Computed values

[r2SCAN+rVV10] Hg2SnGeAs4 in I-4, (213) surface: surface energy per unit area = 0.65 J m⁻²
[DFT (r2SCAN)] Ru₃Rh intermetallic in P6₃/mmc, hexagonal, (0001) surface plane: surface energy per unit area = 2.68 J m⁻²
[DFT (r2SCAN)] CaAgZn intermetallic in C2/m, monoclinic, (201̄) surface plane: surface energy per unit area = 0.70 J m⁻²
[DFT (r2SCAN)] Ag2HgSiO4 in Fmm2, (010) surface: surface energy per unit area = 0.44 J m⁻²
[DFT (r2SCAN)] gallium aluminum nitride Ga₃AlN₄ in Pmn2₁, orthorhombic, (120) surface plane: surface energy per unit area = 2.05 J m⁻²
[r2SCAN+rVV10] Pb(BF4)Cl in Pmn21, (011) surface: surface energy per unit area = 0.38 J m⁻²
[DFT (r2SCAN)] yttrium nickel germanide YNi₄Ge₂ in Pnma, orthorhombic, (201) surface plane, spin-restricted: surface energy per unit area = 1.40 J m⁻²
[DFT (r2SCAN)] calcium orthogermanate in P2₁/c, monoclinic, (010) surface plane (remark: perhaps lowered by a distortion): surface energy per unit area = 0.93 J m⁻²